Compound  Space group  Method  Remark  Formation energy [eV/atom]
Pt2AgS4  P2/m  TPSS  doubtful: it includes the strain energy of another functional's geometry  -0.2
Ti2Zr2Se7Te  Pm  vdW-DF2  doubtful: it includes the strain energy of another functional's geometry  -1.1
CaZn2Bi2  P-3m1  HSE06 hybrid DFT  doubtful: it includes the strain energy of another functional's geometry  -0.4
In3Ag2Co2Sb3  P3m1  optPBE-vdW  -  0.0
Lu4Co2Sn5  C2/m  MACE-MPA-0 (machine-learned potential)  -  -0.5
Hf3PdCoNiAl3  P-6  GGA-PBEsol  -  -0.7
CsKNH5  Cm  SCAN  -  -0.3
Nb3Pt2  I4/mmm  RPA@r2SCAN  -  -0.5
Na3AsS4  Pmn2_1  PET-MAD-S 1.6 (machine-learned potential)  -  -0.9
LaSc6AlN8  C2/m  DFT-LDA  doubtful: it includes the strain energy of another functional's geometry  -2.0
MnNi7  I4/mmm  GGA-PBEsol  -  0.0
Ag3HfCl7  Cm  SevenNet-l3i5 (machine-learned potential)  doubtful: it relaxed to a cell whose proportions differ from the given one's by over 8%  -1.1
Ti8CoPd3  P4/mmm  r2SCAN meta-GGA  doubtful: it includes the strain energy of another functional's geometry  -0.4
Sr2NaAuO4  P4/mmm  r2SCAN meta-GGA  -  -2.0
Zr8Cr  I4/mmm  r2SCAN meta-GGA  -  0.2
BiAs5Se6Te3  P3m1  rev-vdW-DF2  -  -0.1